Computed values

HSEsol run on CdHgS2 (R-3m), (10-10) surface, 5.9 Å film finished: calculated E_gap = 1.04 eV
DFT-PBEsol run on perovskite YTiO₃, Gd(Y) center, 1/8 substitution finished: lattice parameter a = 5.646 Å, lattice parameter b = 7.583 Å, lattice parameter c = 5.274 Å, mean dopant–neighbour distance over the 8 closest atoms = 2.458 Å, relative change in volume per atom = 0.229 %
DFT-HSE06 run on FeNiSb₆ (#12), neutral V(Sb) center (site 3 of 4), relative to the pure elements, supercell of 32 atoms (remark: doubtful: it includes the strain energy of another functional's geometry) finished: formation energy = 2.98 eV
DD-RSH-CAM run on tantala (#65), Mo(Ta) center, doped with 25% molybdenum finished: calculated energy gap between occupied and unoccupied states = 2.321 eV, net spin magnetization integrated over the cell = 1 μB, largest on-site spin moment = 0.623 μB